First-principles data

C14H26N4 [P-1] by r2SCAN+rVV10 -> bulk modulus K 12 GPa
orthorhombic VCrRhIr [Pmmm] by r²SCAN -> magnetic moment per atom 0.0 μB per atom
triclinic MgSnF₄ [P-1] by r²SCAN -> C11 83.0 GPa, C12 24.6 GPa, C13 18.1 GPa, C22 90.3 GPa, C23 15.7 GPa, C33 68.1 GPa
rhombohedral Cs₂Zn₃RhF₁₂ [R-3m] by r²SCAN -> Rh magnetic moment 0.51 Bohr magnetons
NaIrIn5 [P4/mmm] by r²SCAN -> ε2 at 3 eV excluding the intraband (Drude) term 12, ε2 at 5 eV excluding the intraband (Drude) term 4.4
tetragonal Ba₂Pt₄SnAs₃ [P-4m2] by r²SCAN -> ε2 at 3 eV excluding the intraband (Drude) term 8.0, ε2 at 5 eV excluding the intraband (Drude) term 8.0
Li3Sr2TaN4 [Pnnm] by r²SCAN -> Ta 5d orbital occupancy per atom 3.0, occupied Ta 5d band centre relative to the VBM -2.50 eV, N 2p orbital occupancy per atom 4.6, occupied N 2p band centre relative to the VBM -1.59 eV
Ra2Po3 [P-1] by r2SCAN+SOC -> hole-band spin splitting 0.00 meV, coefficient α of the SOC-induced valence-band spin splitting 0.00 eV Å, magnitude of the conduction-band spin splitting 0.00 meV, SOC-induced spin-splitting parameter α (conduction band) 0.00 eV Å
Eu3Ga4Ge6 [C2/m] by r²SCAN -> reflectance (λ = 450 nm) 54 %, reflectance (λ = 550 nm) 51 %, reflectance (λ = 633 nm) 50 %, reflectance (λ = 650 nm) 50 %
triclinic C₁₈H₁₈N₄O₈S₂Zn [P-1] by r2SCAN+rVV10 -> C 2p orbital occupancy per atom 2.6, occupied C 2p band centre relative to the VBM -5.13 eV, O 2p orbital occupancy per atom 4.9, occupied O 2p band centre relative to the VBM -3.49 eV, S 3p orbital occupancy per atom 3.7, occupied S 3p band centre relative to the VBM -3.45 eV
triclinic C₁₄H₁₄N₂NiO₅S₂ [P-1] by HSE06 -> computed direct band gap 4.21 eV
trigonal ZrCu₈In₃ [P3m1] by r²SCAN -> ε2 at 0.5 eV excluding the intraband (Drude) term 76, ε2 at 0.75 eV excluding the intraband (Drude) term 77, ε2 at 1 eV excluding the intraband (Drude) term 92, ε2 at 1.25 eV excluding the intraband (Drude) term 64, ε2 at 1.5 eV excluding the intraband (Drude) term 40, ε2 at 2 eV excluding the intraband (Drude) term 21